crystal	symmetry	method	remark	mixing enthalpy with respect to Pm GeSi2N4 and Pm HfSi2N4 [meV atom⁻¹]
HfGeSi4N8	Pm	GGA-PBE	doubtful: it includes the strain energy of another functional's geometry	17.52